Calculated properties

HSE06 run on CdInAsTe [Pmn21] finished: computed E_g = 0.82 eV
harmonic phonons (r2SCAN+U+rVV10, with PBEsol+U's Born charges) run on Cu(NO3)2 (cupric nitrate) [P21/c] finished: r2SCAN+U frequency of the lowest zone-center optical mode (imaginary reported as negative) = 56 cm^-1, ω_max(Γ) (r2SCAN+U, no LO-TO splitting) = 1637 cm^-1, lowest phonon frequency at cell-doubling wave vectors (r2SCAN+U, negative if imaginary) = 21 cm^-1, r2SCAN+U most negative phonon frequency (0 if no imaginary modes) = 0 cm^-1, maximum phonon frequency ω_max calculated with r²SCAN+U = 1663 cm^-1, r²SCAN+U mean phonon frequency ⟨ω⟩ = 550 cm^-1
r2SCAN run on VSbO5 [C2/c], (100) slab finished: surface energy σ = 0.75 J/m²
LDA run on CsSc2S3 [P-3m1], (01-12) surface finished: surface energy σ = 0.50 J/m²
r2SCAN run on tungsten technetium cobalt boride (WTcCo2B2) [Pmc21] finished: cell volume per atom = 9.9 Å³/atom
PBEsol run on BaLa5AlSnO2 [P4/mmm] finished: G = 37 GPa, modulus of elasticity in tension = 93 GPa
r2SCAN+D4 run on Li2Bi2GaO5(OH)5 [P1] finished: bulk modulus K = 70 GPa
r2SCAN run on MgTi3C2N2 [P63/mmc], no spin finished: E_f = -1.22 eV/atom
HSE06 run on magnesium aluminum oxide (Mg3Al4O9) [P-1] finished: cell volume per atom = 9.3 Å³/atom
r2SCAN run on V-Cr-Co compound VCrCo2 [Fm-3m] finished: density = 7.76 g/cm³, energy relative to competing phases = 53 meV per atom, E_coh per atom = 4.43 eV/atom, N(E_F) = 0.81 per eV per atom
r2SCAN+rVV10 run on La2CdSe4 [I-42d] finished: E_f = -1.82 eV/atom
r2SCAN+rVV10 run on Li2ZnGeSe2S2 [Pmn21] finished: computed E_g = 2.43 eV
r2SCAN+rVV10 run on titanium tin osmium oxide (Ti3Sn4OsO16) [Pmmm] finished: cell volume per atom = 11.3 Å³/atom
HSE06 with spin-orbit coupling where it matters, averaged at 300 K, over all directions run on Mg2ZnP3H3 [C2], carriers: holes finished: average hole effective mass (HSE06) = 0.64 m_e
r2SCAN run on Zr-Ag-Hg compound Zr4AgHg3 [I4/mmm] (remark: the magnetic order is undecided) finished: maximum atomic magnetic moment μ_max = 0.48 μB, magnetization = 0.00 T, Fermi-level spin polarization magnitude = 0.00 %, E(lowest non-FM order) − E(FM) = -4 meV per magnetic atom
r2SCAN run on scandium titanium carbide (Sc3TiC2) [R-3m] finished: E_f = -0.58 eV/atom